GGA-PBEsol gives Y2ScCu3 (P4/mmm) a calculated band-gap energy of 0.00 eV. DFT-LDA gives Rb2LiTeH (P4/mmm) a V/N of 27.5 A^3/atom. mBEEF gives Ba4ClF7 (Pm, monoclinic) a formation enthalpy of -3.97 eV atom⁻¹. r²SCAN predicts that MgSnPAs (I2_12_12_1, orthorhombic) (remark: without LO-TO splitting) has a highest optical phonon frequency at Γ of 338 1/cm. B1WC predicts that InGaAl3As5 (Imm2) has a calculated band-gap energy of 1.82 eV. r²SCAN predicts that YScV2O8 (I-4, tetragonal) ((001) biaxial strain, ε = +1.5%) has an ε(0) of 23.7. GGA-PBEsol predicts that LiKSSe4 (I-4, tetragonal) has an electron effective mass of 1.85 mₑ. r²SCAN predicts that ordered Sr0.75Ca0.25SbN (Cm, monoclinic) has a calculated density of 5.026 g/cm³, a mean distance to the closest neighbouring atom of 2.172 Å, a cell parameter a of 10.67 Å, a b-axis length of 8.790 Å, a cell parameter along the c axis of 7.657 Å and an angle β between the conventional lattice vectors a and c of 128.9 °. r²SCAN gives Cs3SeO4H (P-43m, cubic) (lattice fixed to that of Cs3SO4H) a lowest zone-center optical phonon frequency (negative if imaginary) of -35.41 1/cm. PBEsol+U predicts that BaMgAu2V2O8 (P-3) has an electron effective mass of 0.82 mₑ. DFT-LDA predicts that Mg4TiSiO8 (F-43m, cubic) has a V/N of 9.8 A^3/atom. r²SCAN gives BaEu5Ca2Mg4 (I4/mmm, tetragonal) (remark: doubtful: the cell and its end members may not have kept one structure) a Ba3CaMg2–Eu3CaMg2 mixing energy (P4/mmm endmembers as reference) of 11.40 meV/atom. HSE predicts that ordered Sr1.5Ca0.5Mg (P4/mmm, tetragonal) (lattice fixed to that of Ba3CaMg2) has a calculated band-gap energy of 0.00 eV. HSE predicts that ordered Rb2PdAs1.5P0.5 (Pm, monoclinic) has a calculated band-gap energy of 1.61 eV. r²SCAN predicts that BiInO3 (Pnma, orthorhombic) has a formation enthalpy of -1.53 eV atom⁻¹. vdW-DF3-opt1 predicts that ordered Hf0.5Zr0.5SnS4 (Cm, monoclinic) (remark: doubtful) has an electron effective mass of 0.55 mₑ.